Within r²SCAN, the Co_Pd defect in MnFe₅Pd₂ (Cmmm, orthorhombic) (sublattice concentration 1/8) is found to have a length of lattice vector a of 8.357 angstrom, a unit cell dimension b of 8.460 angstrom, a lattice parameter c of 2.946 angstrom, an avg. dopant–NN distance (14 neighbors) of 2.701 angstrom and a change in cell volume per atom of -1.433 %.

Within rev-vdW-DF2, Sb₄O₂S₂TeSe (Cm, monoclinic) is found to have a Voigt–Reuss–Hill shear modulus of 17.32 GPa, a VRH Young's modulus of 42.84 GPa, a frequency of the highest optical mode at Γ in the computed cell of 563.0 1/cm, an energy relative to the composition-weighted average of Sb₂OSSe and Sb₂OSTe in their C2/m forms of 3.072 meV per atom and a Poisson's ratio (Hill) of 0.237.